First-principles data

According to DFT-PBE, Sn substituting for In (site 2 of 2) in CuIn2Al3O8 (space group P1) (1 in 4) has a DOS within ~0.4 eV of E_F of 0.051 states/eV per atom. At the DFT-PBEsol level, the (010) surface of Zr2NbCN2 (space group Imm2) (6.8 Å film) shows a DOS within ~0.2 eV of E_F of 0.305 states/eV per atom. At the LAK level, Ba4Zr2SnPbO12 (space group I4/mmm) (remark: doubtful: it includes the strain energy of another functional's geometry) shows a formation energy per atom of -2.94 eV/atom. At the GLLB-SC level, a sheet of HfSSe (space group P3m1) (2 layers) shows a theoretical bandgap of 1.39 eV.